First-principles data

- WCS (0001) in P6_3mc: r2SCAN (remark: may be polar) γ_surf 0.64 J m-2
- LiCaLu31O46 (11-1) in P1: r2SCAN (remark: may be polar) γ_surf 1.08 J m-2
- actinium iodide (AcI3) in P6_3/m, (12-30)-oriented surface: r2SCAN γ_surf 0.10 J m-2
- ThHfO4 (103) in I4_1/a: r²SCAN+rVV10 γ_surf 1.57 J m-2
- L21 Pd2MnAl (110): r2SCAN γ_surf 1.42 J m-2
- Fe9Al2B9 (010) in Cmcm: r2SCAN γ_surf 2.35 J m-2
- Ag3TaTe4 in P-43m, (311) surface: r2SCAN (remark: may be polar) γ_surf 0.42 J m-2
- Ti5Ru8Ge3 in Pm-3m, (211) surface: r2SCAN (remark: may be polar) γ_surf 2.83 J m-2
- Ca3Pt4Ge13 (110) in Pm-3n: r2SCAN γ_surf 0.60 J m-2
- Zn2(NH2)F3 (101) in Pmn2_1: r2SCAN γ_surf 0.30 J m-2
- Ba3SiO (100) in Pnma: r²SCAN+rVV10 γ_surf 0.58 J m-2
- Tl4Hf3O12 (001) in P-1: r2SCAN γ_surf 0.90 J m-2
- Zr5In7Ga5Sn3 in Cccm, (010) surface: r2SCAN γ_surf 1.02 J m-2
- Co3NiSi4 (102) in P1, no spin: r2SCAN γ_surf 1.58 J m-2
- Zr4BN (211) in Imma: PBEsol γ_surf 2.09 J m-2
- TiV2Tc2 (001) in P4/mmm: r2SCAN γ_surf 2.81 J m-2
- InAl3P4 in Pmn21, (100) surface: r2SCAN γ_surf 0.86 J m-2
- MgBePtO4 (001) in Pnma: r2SCAN γ_surf 1.62 J m-2
- Ag2ZnSiSe4 in Pc, (011) surface: r²SCAN+rVV10 γ_surf 0.36 J m-2
- TiIrGa5 (100) in P4/mmm, another cut: r2SCAN γ_surf 0.94 J m-2
- tin disulfide (SnS2) in Ibam, (110)-oriented surface: r²SCAN+rVV10 γ_surf 0.12 J m-2
- CaHf2ZrN4 (01-15) in R-3m: r2SCAN γ_surf 1.72 J m-2
- Y2NiSb2 (001) in I-42d, no spin: r²SCAN+rVV10 γ_surf 1.13 J m-2
- TiV2AlB4 (0001) in P6_3/mmc: PBEsol γ_surf 2.61 J m-2